- zinc cadmium sulfide (Zn2CdS3) (space group Cmc21): HSE06 hybrid DFT formation energy -0.91 eV/atom
- manganese iridium cobalt germanide (MnIrCoGe) (space group F-43m): RPA@PBEsol (remark: doubtful: it includes the strain energy of another functional's geometry) formation energy -0.29 eV/atom
- BaCaAl4Se4Te4 (space group C222): AM05 (remark: doubtful: it includes the strain energy of another functional's geometry) formation energy -0.98 eV/atom
- YGeTaO6 (space group P312): N12 formation energy -2.68 eV/atom
- strontium lead tin telluride (SrPb2SnTe4) (space group P4/mmm): PET-OMat-S (machine-learned potential) formation energy -0.71 eV/atom
- SrPtCuZn intermetallic (space group R3m): DFT-LDA (remark: doubtful: it includes the strain energy of another functional's geometry) formation energy -0.42 eV/atom
- copper magnesium selenide (CuMgSe2) (space group Cmc21): DFT (PBEsol) formation energy -0.53 eV/atom
- VPt intermetallic (space group P4/mmm): HSE06 hybrid DFT (remark: doubtful: it includes the strain energy of another functional's geometry) formation energy -0.68 eV/atom
- C46H44N6Se2 (space group P-1): HSE06+D3(BJ) (remark: doubtful: it includes the strain energy of another functional's geometry) formation energy 0.02 eV/atom
- La3Si4Sn2 (space group C2/m): DFT (PBEsol) formation energy -0.59 eV/atom
- potassium lutetium telluride (KLuTe2) (space group P63/mmc): r2SCAN meta-GGA formation energy -1.58 eV/atom
- Hf3NbFe4 (space group P4/mmm): DFT (PBEsol) formation energy -0.30 eV/atom
- Ga5AlAs4Sb2 (space group P3m1): r2SCAN meta-GGA formation energy -0.35 eV/atom
- CaPt5 (space group P6/mmm): r2SCAN meta-GGA formation energy -0.59 eV/atom
- iridium nickel phosphide (IrNiP) (space group P4/nmm): DFT (PBEsol) formation energy -0.47 eV/atom
- cadmium bismuth sulfide (CdBi2S4) (space group C2/m): HSE06 hybrid DFT formation energy -0.47 eV/atom